Calculated properties

## NbWSnS6, P substituting for S (next to 2 Nb and 1 W) in a sheet, 1 in 30
r²SCAN results
WF: 5.91 eV

## Br1 Ca1 O1 (space group C2/m), neutral interstitial H, supercell of 24 atoms
r²SCAN+D3(BJ) results
theoretical maximum bandgap in the neighbourhood of the Fermi energy: 3.537 eV
theoretical E$_{LUMO}$ − E$_{HOMO}$: 0.000 eV

## Sc8CAs3S3 (space group R-3m), P substituting for As, 1 in 6
r²SCAN+D3(BJ)-ATM results
remark: doubtful: it includes the strain energy of another functional's geometry
substitutional energy: -0.39 eV

## ScIn2S4 (space group Imma), neutral Sc vacancy, 28-atom cell, from the pure elements
HSE06 results
remark: doubtful: it includes the strain energy of another functional's geometry
formation energy E$_f$: 2.95 eV

## Al8 Pd4 Sr1 (space group C2/m), neutral Pd-on-Al antisite (10-fold site), 26-atom simulation cell, with respect to the elemental phases
HSE06 results
remark: doubtful: it includes the strain energy of another functional's geometry
formation energy E$_f$: -0.40 eV

## Pd1 V2 (space group P4/nmm), neutral vanadium-on-Pd antisite, supercell of 24 atoms
r²SCAN results
remark: doubtful
average outward movement of the atoms coordinating the defect site: -0.032 Å
maximum change in position of a host atom: 0.076 Å

## Au2 Cu1 (space group Pnma), (001)-oriented surface, thickness t = 8.3 Å
optPBE-vdW results
remark: doubtful
WF: 4.89 eV

## Bi2 O9 Si3 (space group P6$_3$/m), Se atom occupying an O lattice site (next to 2 Si), 1 in every 18 substituted
r²SCAN results
length of lattice vector a: 6.948 Å
cell parameter along the c axis: 9.765 Å
mean dopant-site bond length (CN = 2): 2.241 Å
ΔV$_{atom}$/V$_{atom}$: 8.715 %

## Fe2PtPdNi2 (space group P4/mmm)
PET-OMat-S (machine-learned potential) results
remark: without LO-TO splitting
highest phonon wavenumber at q = 0 (without LO–TO splitting): 255 1/cm

## Fe1 Pt14 Ta1 (space group P4/mmm)
r²SCAN results
length of lattice vector a: 5.544 Å
cell parameter along the c axis: 7.935 Å

## Fe1 Mg2 O4 (space group I4$_1$/amd), neutral missing Fe atom, supercell of 28 atoms
HSE06 results
density of states within about 0.4 eV of the Fermi energy: 0.106 states/eV per atom
spin polarization near E$_F$: 99.84 %
net spin magnetisation per cell: 8 μB
maximum atom-resolved spin moment: 3.534 μB

## Cu2 O1 (space group Pn-3m), Na atom occupying a Cu lattice site, 1 in every 16 substituted
MS1 results
remark: doubtful: it includes the strain energy of another functional's geometry
substitutional energy: -1.51 eV

## Ti2PdSi2 (space group C2/m), neutral Pd-on-Ti antisite (site 1 of 2), 30-atom cell
r²SCAN+rVV10+SOC results
density of states within about 0.4 eV of the Fermi energy: 0.533 states/eV per atom

## Al1 Au2 In1 Pd2 Ti2 (space group P-4m2), neutral Al-on-Pd antisite, supercell of 32 atoms
HSE06 results
density of states within about 0.4 eV of the Fermi energy: 0.373 states/eV per atom

## Hf5Zn3 (space group P4/mmm), (110) surface, 4.5 Å film
GGA-PBEsol results
surface energy σ: 1.97 J/m²

## Cl1 Sb1 Se1, 2D sheet
HSE06 results
theoretical maximum bandgap in the neighbourhood of the Fermi energy: 1.894 eV
theoretical E$_{LUMO}$ − E$_{HOMO}$: 1.894 eV

## Ba2YInSe5 (space group P21), Te substituting for Se (next to 1 Y), 1 in 20
GGA-PBEsol results
substitutional energy: 0.84 eV

## Cs2MgCdP2 (space group P-4m2), neutral F interstitial, 24-atom cell
HSE06 results
theoretical maximum bandgap in the neighbourhood of the Fermi energy: 1.720 eV
theoretical E$_{LUMO}$ − E$_{HOMO}$: 0.000 eV

## MoWRe2S4Te4 (space group Cm)
vdW-DF-cx results
density of states within about 0.4 eV of the Fermi energy: 0.224 states/eV per atom

## ScOsGe (space group P-62m), (10-10) surface, 18.0 Å film
r²SCAN+SOC results
remark: doubtful: it includes the strain energy of another functional's geometry
surface energy σ: 2.24 J/m²

## Cu1 Mn1 Rb1 Te2 (space group F222)
r²SCAN results
maximum atom-resolved spin moment: 4.313 μB

## Bi2 In3 La1 (space group C2/c), (001)-oriented surface, thickness t = 13.8 Å
HSE06 results
WF: 4.06 eV

## ferroelectric LiTaO$_3$ (space group R3c), Ca atom occupying a Li lattice site, 1 in every 8 substituted
DD-r²SCANH results
theoretical E$_{LUMO}$ − E$_{HOMO}$: 0.000 eV

## Ag2 Al1 Mn2 S6 (space group C2/m), (010)-oriented surface, thickness t = 10.1 Å
r²SCAN results
maximum atom-resolved spin moment: 3.582 μB